Calculated properties

According to r2SCAN+rVV10, the BiHgSe(01-13) surface in #164 (remark: perhaps lowered by a distortion) has a surface energy of 0.3 J/m2.